DFT results

Within GGA-PBE, orthorhombic FeS2 (uniaxial [001] strain of +0.8%) is found to have an energy relative to the unstrained cell of 0.646 meV/atom and a uniaxial stress, positive in tension of 2.055 GPa. Within r2SCAN+rVV10, a nanosheet of HfS2 (uniaxial strain εyy = +3%, y in-plane and ⊥ shortest lattice vector) is found to have an energy relative to the unstrained cell of 8.769 meV/atom and a uniaxial stress, positive in tension of 2.497 N/m. HfMgCaGe2 (Cmmm, #65) ((001) plane strained biaxially by +2%) was studied in MACE-MPA-0 (machine-learned potential), where its energy relative to the unstrained cell equals 6.011 meV/atom and its mean in-plane stress, positive in tension equals 2.233 GPa. A nanosheet of Mo3Se5S (+0.75% in-plane biaxial strain) was studied in GFN1-xTB (tight binding), where its energy relative to the unstrained cell equals 1.099 meV/atom and its mean in-plane stress, positive in tension equals 0.711 N/m.